[PBEsol with spin–orbit coupling] L12 hafnium trialuminide: superconducting temperature at other mu star (0.10) = 0.47 K, superconducting temperature at other mu star (0.16) = 0.00 K
[r2SCAN] NiCo3Si8 (Pm-3m): superconducting temperature at other mu star (0.10) = 0.13 K, superconducting temperature at other mu star (0.16) = 0.00 K
[r2SCAN] Ni4Sc3Si4 (Immm): superconducting temperature at other mu star (0.10) = 0.00 K, superconducting temperature at other mu star (0.16) = 0.00 K
[r2SCAN] Zn3Pt2NiY3 (P-62m): superconducting temperature at other mu star (0.10) = 2.9 K, superconducting temperature at other mu star (0.16) = 1.2 K
[r2SCAN] Zr3C2O (C2/m): superconducting temperature at other mu star (0.10) = 1.9 K, superconducting temperature at other mu star (0.16) = 0.31 K
[r2SCAN] AlTi4CN2 (P63/mmc): superconducting temperature at other mu star (0.10) = 3.2 K, superconducting temperature at other mu star (0.16) = 0.69 K
[r2SCAN] Sc2Se (Cmcm): superconducting temperature at other mu star (0.10) = 0.00 K, superconducting temperature at other mu star (0.16) = 0.00 K
[r2SCAN] SnPd5Si (P4/mmm): superconducting temperature at other mu star (0.10) = 0.00 K, superconducting temperature at other mu star (0.16) = 0.00 K
[r2SCAN] Co7NiSi16 (Fm-3m): superconducting temperature at other mu star (0.10) = 0.32 K, superconducting temperature at other mu star (0.16) = 0.00 K
[PBEsol with spin–orbit coupling] Au2Nb (P6/mmm): superconducting temperature at other mu star (0.10) = 0.00 K, superconducting temperature at other mu star (0.16) = 0.00 K
[r2SCAN] MgPd7As2 (I4/mmm): superconducting temperature at other mu star (0.10) = 0.00 K, superconducting temperature at other mu star (0.16) = 0.00 K
[r2SCAN] Pd4CaSi2 (P42/mnm): superconducting temperature at other mu star (0.10) = 0.62 K, superconducting temperature at other mu star (0.16) = 0.00 K
[PBEsol with spin–orbit coupling] IrLaSi (P213): superconducting temperature at other mu star (0.10) = 0.32 K, superconducting temperature at other mu star (0.16) = 0.00 K
[r2SCAN] A15 Nb3Te: superconducting temperature at other mu star (0.10) = 5.3 K, superconducting temperature at other mu star (0.16) = 2.4 K
[r2SCAN] CaPdAl (Pbcm): superconducting temperature at other mu star (0.10) = 0.00 K, superconducting temperature at other mu star (0.16) = 0.00 K
[PBEsol with spin–orbit coupling] ZrHf2N (Cmmm): superconducting temperature at other mu star (0.10) = 0.00 K, superconducting temperature at other mu star (0.16) = 0.00 K